First-principles data

formula & space group & system & method & substitution energy [eV] \\
\hline
In2AsSb & P1, No. 1 & Sn incorporated on the Sb sublattice (Sn_{Sb}) (site 1 of 2), 1 in 8 & PET-OMat-S (machine-learned potential) & 0.67 \\